{"compound": "CaCo", "space_group": "R-3m", "method": "r2SCAN+rVV10", "PDOS(E_F) of calcium 3d orbitals per eV per atom of Ca": 0.26, "PDOS(E_F) of cobalt 3d orbitals per eV per atom of Co": 0.53}